{"formula": "monoclinic Bi2AsS2", "sg": "No. 12", "xc": "r2SCAN meta-GGA", "r2SCAN electron-phonon coupling constant λ at a doping of 0.1 holes per atom": 0.74, "ω_log (r2SCAN, 0.1 holes/atom) [meV]": 7.4, "Tc (anisotropic, r2SCAN, 0.1 holes/atom) [K]": 3.5, "SC transition temperature (r2SCAN, hole-doped, 0.1 h⁺/atom) [K]": 3.0}
{"formula": "hexagonal RbB4N4", "sg": "No. 187", "xc": "r2SCAN+rVV10", "V/N [Å³ per atom]": 18.1}
{"formula": "Ag2Be17S18", "sg": "P-4m2", "xc": "HSE06 hybrid DFT", "V/N [Å³ per atom]": 14.6}
{"formula": "orthorhombic AlSi3C3N", "sg": "No. 25", "case": "wavelength: 355, thickness: 2000, diameter: 80, bias: 5, gap: HSE06, bands: semilocal", "xc": "HSE06, without spin-orbit coupling", "calculated absorber energy bandgap (Eg) in the photodiode [eV]": 2.18}
{"formula": "rhombohedral SrHf(BO3)2", "sg": "No. 148", "xc": "r2SCAN meta-GGA", "V/N [Å³ per atom]": 12.1}
{"formula": "cubic GeIrTe", "sg": "No. 198", "xc": "Meep, on r2SCAN", "image contrast of the mask's dense lines [%]": 93.3, "best focus (BF) difference between two pitches on the photomask [nm]": 8.0}
{"formula": "orthorhombic ordered Mg0.5Cd2.5As2", "sg": "No. 61", "xc": "r2SCAN+rVV10", "shear elastic modulus [GPa]": 22, "Young modulus [GPa]": 58}
{"formula": "monoclinic Rb3Ca2VW2O12", "sg": "No. 15", "xc": "r2SCAN meta-GGA", "V/N [Å³ per atom]": 18.8}
{"formula": "rhombohedral Sr2Y2N3", "sg": "No. 166", "xc": "r2SCAN meta-GGA", "shear elastic modulus [GPa]": 23, "Young modulus [GPa]": 61}
{"formula": "Mn2FeN3", "sg": "I4/mmm", "xc": "r2SCAN meta-GGA", "V/N [Å³ per atom]": 9.2}
{"formula": "Ag3TaS4", "sg": "Pnma", "xc": "HSE06 hybrid DFT", "remark": "relaxed again to a volume 9% larger than its try's, with a line 82% as strong at 397 cm⁻¹", "HSE06 frequency of the most intense IR mode [1/cm]": 380}
{"formula": "hexagonal RbBaSb", "sg": "No. 194", "xc": "DD-RSH-CAM with spin-orbit coupling", "calculated Eg [eV]": 0.96}
{"formula": "rhombohedral Sr3ScRhO6", "sg": "No. 167", "xc": "r2SCAN meta-GGA", "calculated minimum direct energy gap [eV]": 2.77}
{"formula": "tetragonal ZnGa2GeP4", "sg": "No. 121", "case": "temperature: 300", "xc": "Boltzmann equation in r2SCAN", "r²SCAN-calculated mean κph at 300 K [W/m-K]": 56.2, "lowest principal lattice thermal conductivity at 300 K from the phonon Boltzmann equation with r2SCAN force constants [W/m-K]": 55.73, "lattice thermal conductivity anisotropy ratio κ_max/κ_min at 300 K (BTE, r2SCAN)": 1.02, "⟨Γ/ω⟩ (phonon BTE, r2SCAN, 300 K) [%]": 0.63, "off-diagonal share of the lattice thermal conductivity at 300 K from r2SCAN Boltzmann transport [%]": 0.32}
{"formula": "tetragonal Mg4NiPt", "sg": "No. 97", "xc": "r2SCAN meta-GGA", "density [g/cm^3]": 5.46, "formation energy ΔEcp relative to the most competing phases [meV/atom]": 22, "atomization energy per atom [eV per atom]": 3.30, "electronic DOS g(EF) [per eV per atom]": 0.26}
{"formula": "hexagonal Li2WN2", "sg": "No. 194", "case": "temperature: 300", "xc": "Boltzmann equation in PET-MAD, on a structure that the potential relaxed and DFT didn't", "relative coherence contribution to the lattice thermal conductivity at 300 K (BTE, machine-learned potential) [%]": 0.23, "τ_4ph⁻¹/τ_tot⁻¹ for heat-carrying phonons at T = 300 K (machine-learned potential, Boltzmann equation) [%]": 2.1, "phonon mean-free-path at a normalised accumulated thermal conductivity of 0.5 at 300 K (Peierls–Boltzmann equation, ML interatomic potential) [nm]": 127.9, "aa component of the lattice thermal conductivity tensor at 300 K (phonon Boltzmann equation, ML interatomic potential) [W/m-K]": 88.07, "κ_lat along the b axis at 300 K from the phonon Boltzmann equation with a machine-learned potential [W/m-K]": 88.07, "c-axis κ_lat at 300 K from Boltzmann transport with a machine-learned force field [W/m-K]": 13.21}
{"formula": "orthorhombic NaCoPtO4", "sg": "No. 59", "xc": "HSE06 hybrid DFT", "calculated Eg [eV]": 3.53}
{"formula": "cubic CsBaBi2O6", "sg": "No. 225", "xc": "r2SCAN+rVV10", "net spin moment [μ_B/atom]": 0.00}
{"formula": "cubic PtCu3Ga4Al4", "sg": "No. 215", "xc": "r2SCAN meta-GGA", "net spin moment [μ_B/atom]": 0.00}
{"formula": "orthorhombic BaCu2O4(011) slab", "sg": "No. 69", "xc": "r2SCAN+rVV10", "ionization potential (IP) [eV]": 5.25}
{"formula": "trigonal Y2NCl2", "sg": "No. 164", "xc": "r2SCAN+D4", "net spin moment [μ_B/atom]": 0.00}
{"formula": "rhombohedral BiIrTe6", "sg": "No. 148", "xc": "r2SCAN meta-GGA", "V/N [Å³ per atom]": 32.4}
{"formula": "tetragonal LaTh3Te4", "sg": "No. 123", "xc": "r2SCAN+rVV10", "enthalpy of formation [eV per atom]": -1.38}
{"formula": "rhombohedral In3Te4", "sg": "No. 166", "xc": "rev-vdW-DF2", "enthalpy of formation [eV per atom]": -0.28}